DFT results

- pristine monoclinic ZrO2(-111), surface Zr atom (bonded to 6 O and H, and to C of the adsorbate; 1.5 Å below the adsorbate-free surface's top heavy atom) beside intact adsorbed Zr(NEtMe)4, coverage 0.75 per nm²: r²SCAN ΔSCF on r²SCAN+rVV10 geometries (remark: its lab check passed, but had no case like this; less sure, as electrons probably drifted into a level that the hole pulls down; less sure for a transition metal in a compound) core-level Zr 3d5/2 binding-energy shift (relative to the substrate's own line) -0.09 eV, final-state (screening) part of the Zr 3d5/2 shift (relative to the substrate's own line) -0.05 eV